Simulation summary

## low-density amorphous InGaZnO$_{4}$ (5.24 g/cm³), Zn atom (neighbours O at 1.96, 1.96 and 2.08 Å; nearest metal Zn at 2.89 Å; 1.95 Å from the defect) at an O vacancy holding one H (charge 0; as H on metal; the missing O was bonded to 1 Ga and 2 Zn; nearest metals Ga at 1.8 Å, Zn at 1.9 Å, Zn at 2.1 Å, Zn at 2.8 Å and Zn at 3.8 Å)
LAK on r2SCAN geometries results
remark: not checked against measurements; a learned potential made the glass; it may ionize in a larger cell; the isotropic part lacks core polarization; this form is never the stable one in HSE06
isotropic HFCC of ⁶⁷Zn: 249 MHz
⁶⁷Zn hyperfine coupling A$_{xx}$ (smallest-magnitude principal value): 239 MHz
principal value of A(⁶⁷Zn) with the second-largest magnitude: 242 MHz
⁶⁷Zn hyperfine tensor eigenvalue of greatest magnitude: 265 MHz

## a-HfO$_{2}$ functionalized with OH at 6.7 groups/nm², surface Hf atom (bonded to 6 O, and to Cl of the adsorbate; 3.1 Å below the adsorbate-free surface's top heavy atom) beside intact adsorbed HfCl4, coverage 0.84 × 10¹⁴ cm⁻²
r2SCAN on r2SCAN+rVV10 geometries results
remark: one small patch, and a learned potential made the glass
net Bader charge of the hafnium atom in the ground state: 2.66 e
atoms-in-molecules (AIM) charge on Hf with the core vacancy present and its charge counted: 2.79 e

## gas-phase dissociation B(iPr)Cl2 → B(iPr)Cl + Cl
PBE0-D3(BJ)//ωB97X-D3(BJ) results
remark: not checked against measurements
BDE at 0 K: 5.14 eV

## Ruddlesden-Popper Sr2HfO4, (001) film at +2% biaxial strain, space group P42/ncm, the ideal Ruddlesden-Popper cell's axes a ≤ b
PBEsol on r2SCAN+rVV10 geometries results
remark: not checked against measurements
mean Born effective charge Z*$_{aa}$ of O: -2.57 e
mean Born effective charge Z*$_{bb}$ of O: -2.57 e
mean O Born charge Z* parallel to the c axis: -2.54 e

## Sc-Pb compound Sc$_{6}$Pb$_{5}$ (Ibam), crystal structure from r2SCAN, cell edges c, a, b in order of increasing length
HSE06 + Boltzmann transport with a constant mean free path results
remark: not checked against measurements
transverse orbital magnetoresistance ratio averaged over three axes for field times mean free path of 100 T nm: 3.8 %
transverse orbital magnetoresistance ratio averaged over three axes for field times mean free path of 1000 T nm: 81 %
longitudinal orbital MR (three-axis average, field × mean free path = 100 T nm): 1.8 %
longitudinal orbital MR (three-axis average, field × mean free path = 1000 T nm): 26 %

## CuAl2 (I4/mcm), free-standing 0.37 nm thick (101) film, 6 atomic layers, both faces Al-terminated and cut 0.34 Å above the next Cu layer
r2SCAN meta-GGA results
optimized spacing between layers 1 and 2, counted from the top surface: 0.164 Å
optimized spacing between layers 2 and 3, counted from the top surface: 0.364 Å
optimized spacing between layers 3 and 4, counted from the top surface: 1.232 Å

## biaxially strained (+3.0%) clean Si(001)-(2×1), reaction Ge (adatom) + Si (top layer) → Ge (top layer) + Si (adatom) (incorporation of an adatom), cell cross-section 2.51 nm² parallel to the surface
rev-vdW-DF2//r2SCAN+rVV10 results
remark: not checked against measurements; includes a change in the dimers' buckling and spins
ΔE of incorporation (negative = energetically favorable): -0.01 eV

## amorphous InZnO_x (In/Zn = 1/2), O atom (bonded to 1 In and 3 Zn; 3.14 Å from the defect) at an O vacancy holding one H (charge +1; as H on metal; the missing O was bonded to 2 In and 2 Zn; nearest metals Zn at 2.0 Å, Zn at 2.1 Å, In at 2.1 Å, In at 2.4 Å and Zn at 3.4 Å)
r2SCAN meta-GGA results
remark: such values missed their lab check; a learned potential made the glass; the sign means little, as η is near 1
nuclear quadrupole coupling constant C_Q of ¹⁷O: -1.42 MHz
electric field gradient asymmetry parameter: 0.97